First-principles data

Rb2TeI2Cl4 [P-1, #2] by r²SCAN, of the electrons alone, at long wavelengths -> birefringence Δn 0.383, refractive index 1.968
LaBiO2Te [C2/m] by r²SCAN, of the electrons alone, at long wavelengths -> birefringence Δn 0.350, refractive index 2.988
CsZnScS3 [Cmcm, #63] by r²SCAN, of the electrons alone, at long wavelengths -> birefringence Δn 0.335, refractive index 2.235
matlockite (PbClF) by HSE06, of the electrons alone, at long wavelengths -> birefringence Δn 0.131, refractive index 2.026 [expt.: refractive index 2.15 (single crystal, at 420 nm)]
Li2Be(CN2)2 [P42/mcm, #132] by HSE06, of the electrons alone, at long wavelengths -> birefringence Δn 0.487, refractive index 1.611
TlAcTe2 [I41/amd, #141] by r²SCAN, of the electrons alone, at long wavelengths -> birefringence Δn 0.198, refractive index 2.914
Na4Si5O12 [Ima2, #46] by r²SCAN, of the electrons alone, at long wavelengths -> birefringence Δn 0.009, refractive index 1.509
MgP2O6 [P43212] by r²SCAN, of the electrons alone, at long wavelengths -> birefringence Δn 0.012, refractive index 1.534 [expt.: MgP2O6 (amorphous): refractive index 1.4974 (at 546.1 nm)]
stannite Cu2ZnSiTe4 [I-42m] by r²SCAN, of the electrons alone, at long wavelengths -> birefringence Δn 0.141, refractive index 3.340
TiP2O6F2 [P-3m1, #164] by r²SCAN, of the electrons alone -> birefringence Δn 0.249, refractive index 1.786
Sr3As8P6 [P21/c] by r²SCAN, of the electrons alone, at long wavelengths -> birefringence Δn 0.228, refractive index 3.060
KTlCl2 [I4/mmm] by r²SCAN, of the electrons alone, at long wavelengths -> birefringence Δn 0.007, refractive index 1.933
KLiBe2F6 [P1, #1] by r²SCAN, of the electrons alone, at long wavelengths -> birefringence Δn 0.006, refractive index 1.350
TlCuThSe3 [Cmcm, #63] by r²SCAN, of the electrons alone, at long wavelengths -> birefringence Δn 0.264, refractive index 2.785
Cs2Pd3S4 [Fmmm, #69] by r²SCAN, of the electrons alone, at long wavelengths -> birefringence Δn 0.535, refractive index 2.458
CaBe2P2 [P-3m1] by r²SCAN, of the electrons alone, at long wavelengths -> birefringence Δn 0.083, refractive index 2.940
K4CdSb2 [R-3m, #166] by r²SCAN, of the electrons alone, at long wavelengths -> birefringence Δn 0.460, refractive index 2.205
Na2CuAlP2 [Ibam, #72] by r²SCAN, of the electrons alone, at long wavelengths -> birefringence Δn 0.489
CuAu-ordered InGaP2 by r²SCAN, of the electrons alone, at long wavelengths -> birefringence Δn 0.018, refractive index 3.100
PbWO4 [P2/c, #13] by HSE06, of the electrons alone, at long wavelengths -> birefringence Δn 0.225, refractive index 2.090 [expt.: PbWO4 (I41/a): refractive index 2.3 (single crystal); PbWO4 (stolzite, I41/a): size of the birefringence 0.08 (at 589 nm)]
PdP4S5 [P42/mnm, #136] by r²SCAN, of the electrons alone, at long wavelengths -> birefringence Δn 0.203, refractive index 2.542
RbGeCl2F [Cm] by r²SCAN, of the electrons alone, at long wavelengths -> birefringence Δn 0.322, refractive index 1.744
Ca3PN [R-3c, #167] by r²SCAN, of the electrons alone, at long wavelengths -> birefringence Δn 0.013, refractive index 2.612
NaUO2(BO3) [Cm] by r²SCAN, of the electrons alone, at long wavelengths -> birefringence Δn 0.324, refractive index 1.885